DFT results

[hybrid DFT (HSE06)] an interstitial N2 molecule in amorphous InGaZnO4 (cooled at 270 K/ps), at a site beside a void where it rests at charge 0 as an N2 molecule, with N bonded to Zn at 2.41 Å, and N bonded to no metal, Fermi level at the conduction band minimum, against N2 gas (remark: a learned potential made the glass; not checked against measurements; without dispersion; one site in one model; includes a lasting rearrangement of the glass): formation energy at charge 0 = 1.49 eV
[RPBE//rev-vdW-DF2] H atom adsorbed on Mo(110) at a (CH3)3CN precoverage of 1.7 nm⁻², 1.75 nm² cell (remark: the same calculation in rev-vdW-DF2 missed its lab check on clean surfaces): ΔEf (vs. H2(g)) = -0.63 eV
[optB88-vdW//rev-vdW-DF2] NH2 adsorbed on Ru(0001) precovered with 1.3 chd per nm², 1.59 nm² cell, chd: 1,3-cyclohexadiene (remark: the same calculation in rev-vdW-DF2 missed its lab check on clean surfaces; the search may have missed a lower arrangement of the layer): energy of formation from NH3(g) and H2(g) = -0.63 eV
[optB88-vdW//rev-vdW-DF2] CCN* on Rh(211) (remark: the same calculation in rev-vdW-DF2 missed its lab check): formation energy relative to CH4(g), NH3(g) and H2(g) = 3.27 eV